Simulation summary

[HSE06] tetragonal HfTiN2O [I4mm]: computed energy gap = 2.15 eV
[PBEsol] B4PAsSb2 [R3m], -0.5% uniaxial strain along [11-20]: strain energy = 0.300 meV per atom, uniaxial stress (+ tensile, − compressive) = -1.276 GPa
[PET-OMat-S (machine-learned potential)] trigonal Bi3Sb2Te [P-3m1] (remark: doubtful: it relaxed to a cell whose proportions differ from the given one's by over 8%): C44 = 31.93 GPa, polycrystalline Poisson's ratio ν (Hill average) = 0.345, polycrystalline longitudinal sound velocity = 2.878 km/s, transverse sound velocity vt of the polycrystalline aggregate = 1.401 km/s, θD^el = 146.3 K
[r2SCAN] tetragonal ordered Mg0.5Zn0.5O [P4/mmm]: average volume per atom = 9.5 Å³ per atom
[r2SCAN] orthorhombic CsRbLi2Zn2O4 [C222], uniaxial [001] strain of +1%: unit-cell parameter a = 4.980 Å, b lattice parameter = 11.72 Å, lattice constant c = 5.039 Å, mass per unit volume = 4.822 g/cm³, average nearest-neighbor distance = 2.234 Å, shortest Cs nearest-neighbour distance = 3.204 Å
[BEEF-vdW] ZrPd3Au2 [Cmmm]: density of electronic states g(E) within roughly 0.2 eV on either side of the Fermi level = 0.347 states/eV per atom
[MEAM (force field)] tetragonal Ti3Pd5 [P4/mmm], +1.6% biaxial strain in (110), no Poisson relaxation (remark: without LO-TO splitting): ω_max(Γ) = 249 cm⁻¹
[MACE-MPA-0 (machine-learned potential)] cubic Mn3Rh [Pm-3m], (001) plane strained biaxially by +0.75%: lowest zone-centre optic mode frequency (negative when imaginary) = 118.9 cm⁻¹
[r2SCAN] monoclinic antimony pentoxide (Sb2O5) [C2/c]: lowest zone-centre optic mode frequency (negative when imaginary) = 118.0 cm⁻¹
[r2SCAN] trigonal Ba2SeH2 [P-3m1]: total (electronic + ionic) dielectric constant = 10.1
[r2SCAN] monoclinic Ba2ZnIn3 [Cm]: electron-phonon mass enhancement parameter λ = 0.440, electronic mean free path ℓ at room temperature = 5.459 nm
[OFR2] orthorhombic ScHf3Ti2 [Amm2]: density of electronic states g(E) within roughly 0.4 eV on either side of the Fermi level = 0.967 states/eV per atom, ΔH_mix relative to ScTi5 (P-62m) and ScHf5 (P-62m) = 28.34 meV per atom